DFT results

Q: What does r²SCAN give for a Zn atom (bonded to 4 O; 2.38 Å from the defect) at interstitial H (charge -1; as a hydroxyl; nearest metals Zn at 2.4 Å, Zn at 2.5 Å, Zn at 2.5 Å, Zn at 2.6 Å and Ga at 2.8 Å) in gallium zinc oxide (amorphous, 1 Ga per 5 Zn) (remark: not checked against measurements; a learned potential made the glass; metals trap two of the electrons, and in HSE06 such forms are almost never as stable as charge +1; includes a lasting rearrangement of the glass; without the cell's charged background, about 0.2 eV higher per unit of positive charge; with the core hole its sign may differ)?
A: The Zn 1s XPS binding energy shift (initial-state approximation) referenced to the mean of all Zn sites in the defect-free film is 0.02 eV and the defect-induced initial-state shift in the Zn 1s binding energy of the same atom is 0.20 eV.

Task: estimate the r²SCAN result for C substituting for O near the a-HfO2/a-InGa3Zn2O8 interface (1.9 Å into the amorphous InGa3Zn2O8 from interface 1) (remark: one site in one model; one charge is only metastable; the glass itself may hold the carrier; includes a wider rearrangement of the stack; the same calculation in HSE06 missed its lab check).
Answer: (+4/+2) charge transition level above the VBM of amorphous InGa3Zn2O8 2.34 eV, (+2/-2) charge transition level above the VBM of amorphous InGa3Zn2O8 2.70 eV and (-1/-2) charge transition level above the VBM of amorphous InGa3Zn2O8 2.02 eV

Task: estimate the r²SCAN+rVV10 with HSE06 band edges result for Si substituting for Ga in GaAlSb2 in P-4m2 (an ordered alloy, with the pure elements as reservoirs) (remark: not checked against measurements).
Answer: defect formation energy at mid-gap 1.08 eV and energetically most favorable charge state, Fermi level halfway between VBM and CBM 1 e

Task: estimate the HSE result for interstitial In in zinc-blende InP in F-43m (net spin 1 μB at charge +2 and 0 μB at charge +1) (remark: such values missed their lab check).
Answer: free-to-bound emission linewidth at 0 K (electron capture in charge state +2) 0.15 eV and emission bandwidth at 0 K for hole capture by a center of charge +1 0.18 eV

Q: What does ωB97M-V/SMD//B3LYP-D4 give for the cleavage of the Si–O bond of SiH3-OH by F⁻ in water (3 further explicit waters, etchant at 1 mol/L, associative path) (remark: this method missed its lab check)?
A: The Gibbs free energy change from the separated reactants to the product complex at 25 °C is 82.6 kJ/mol.

Q: What does rev-vdW-DF2 give for the CH3CHC* → CH2CHC* + H* step on the (101) face of Al/Cu-terminated θ-CuAl2 (remark: not checked against measurements)?
A: The Δ_rE for separately adsorbed species is 0.27 eV.

Task: estimate the LAK ΔSCF on r²SCAN geometries result for a Ga atom (neighbours O at 1.93, 1.96, 1.96, 2.01 and 2.23 Å; H at 1.64 Å; nearest metal Ga at 2.90 Å; 1.64 Å from the defect) at interstitial H (charge -1; as H on metal; nearest metals Ga at 1.6 Å, Ga at 2.0 Å, Ga at 2.7 Å, Ga at 2.9 Å and Ga at 2.9 Å) in a-Ga2O3 (remark: not checked against measurements; a learned potential made the glass; usually not the lowest form at this charge; without the cell's charged background, about 0.2 eV higher per unit of positive charge).
Answer: ΔE_B(Ga 2p) with respect to the pristine-film Ga average -0.55 eV

Task: estimate the r²SCAN result for amorphous indium tin zinc oxide (In:Sn:Zn = 1:1:1 in atomic ratio) with interstitial hydrogen (charge -1, as a hydroxyl whose O is bonded to Zn at 1.99 Å, In at 2.25 Å, In at 2.38 Å, with the next O 1.91 Å from H) (remark: a learned potential made the glass; this method's wavenumbers just missed their lab check).
Answer: ν_O-H (harmonic) 3397 1/cm, d_O-H 0.982 Å and Bader charge on H 0.60 e